Calculated properties

r2SCAN+rVV10 predicts that potassium calcium uranium telluride (K3Ca2UTe6) [C2/m, monoclinic] has an electron DOS effective mass of 7.1 m0, a N_C (300 K) of 4.8e+20 cm^-3, a separation between the lowest conduction band and the next one of the same spin of 0.00 eV, a hole effective mass of 3.9 m0, a hole density-of-states effective mass of 6.8 m0 and a VB effective density of states at 300 K of 4.5e+20 cm^-3.
r2SCAN predicts that cadmium aluminum boride (CdAl2B28) [P1, triclinic] has an electron DOS effective mass of 1.3 m0, a N_C (300 K) of 3.9e+19 cm^-3, an energy separation to the next conduction band of 0.64 eV, a hole effective mass of 1.2 m0, a hole density-of-states effective mass of 2.2 m0 and a VB effective density of states at 300 K of 8.2e+19 cm^-3.
r2SCAN predicts that Ni6RhPd [P4/mmm] has a bulk modulus B_0 of 213 GPa.
r2SCAN gives La8Zn2Ge [C2/m] an imaginary part of the interband dielectric function at 0.5 eV of 89, an imaginary part of the interband dielectric function at 0.75 eV of 67, an imaginary part of the interband dielectric function at 1 eV of 52, an imaginary part of the interband dielectric function at 1.25 eV of 43, an imaginary part of the interband dielectric function at 1.5 eV of 35 and an imaginary part of the interband dielectric function at 2 eV of 23.
r2SCAN+U predicts that Cs2CrH4F10 [P21/c, monoclinic] has a bulk modulus B_0 of 17 GPa.
r2SCAN gives Nb3O2Cl5 [Pnnm, orthorhombic] an electron DOS effective mass of 5.2 m0, a N_C (300 K) of 3e+20 cm^-3, an energy separation to the next conduction band of 0.00 eV, a hole effective mass of 4.9 m0, a hole density-of-states effective mass of 9.6 m0 and a VB effective density of states at 300 K of 7.5e+20 cm^-3.
r2SCAN predicts that Mg4Ru5P2 [Pbam] has a ΔH_f of -0.39 eV per atom.
r2SCAN predicts that intermetallic La3YMg4 [P4/mmm, tetragonal] has a La 5d projected DOS at the Fermi level (states/eV per La atom) of 1.30, a La 4f projected DOS at the Fermi level (states/eV per La atom) of 0.11 and an Y 4d projected DOS at the Fermi level (states/eV per Y atom) of 1.24.